First-principles data

- orthorhombic ordered Si₀.₅Ge₀.₅ (space group Pnnm), (100) surface, 11.1 Å film, hydrogen-capped: LDA ionization energy 4.84 eV
- orthorhombic CdPb₂SeTe₂ (space group Imm2), (010) surface, 9.3 Å film: PBEsol ionization energy 4.43 eV
- Pt₃S₂Se₂Te₂, free-standing 2D crystal: PBEsol ionization energy 5.14 eV
- monoclinic Ca₂LaO₆Ta (space group C2/m), (010) surface, 5.9 Å film: r2SCAN ionization energy 5.27 eV
- Br₆CdV₂, free-standing 2D crystal: r2SCAN ionization energy 5.40 eV
- tetragonal BaN₂Zr (space group P4/nmm), (100) surface, 10.3 Å film: r2SCAN ionization energy 2.80 eV
- tetragonal AuBaNiP (space group P4/nmm), (100) surface, 3.9 Å film: r2SCAN ionization energy 4.56 eV
- La₂OS₂, slab cut parallel to the (010) plane, about 8 Å thick (on the ordered crystal's own axes), with Se for the outermost S: HSE06 ionization energy 5.27 eV